hybrid DFT (HSE06) gives Hg on Ge's site in diamond-cubic Ge (space group Fd-3m) (at the measured lattice, charge 0, spin 1, about C3v symmetry, nucleus: Ge with 4 Ge at 2.44 to 2.45 Å, 6.24 Å from the atom with the most spin, mean of 3 alike) (remark: the ground state is unsure; probably depends on the cell's size; sensitive to the k-mesh) a N↑ − N↓ in the atom's Voronoi cell of 0.022 electrons, a PAW-sphere s spin population of the atom of 0.001 electrons and a net p-electron spin within the atom's projector augmented-wave sphere of 0.013 electrons.